Computed values

r²SCAN predicts that H trapped at a vacancy of Hf in HfB2 (P6/mmm) (remark: not checked against measurements) has a base-10 logarithm of the number of vacancies per host atom needed to bind half of the hydrogen atoms at 100 °C of -18.2, a base-10 logarithm of the number of vacancies per host atom needed to bind half of the hydrogen atoms at 400 °C of -10.5 and a base-10 logarithm of the number of vacancies per host atom needed to bind half of the hydrogen atoms at 800 °C of -7.0.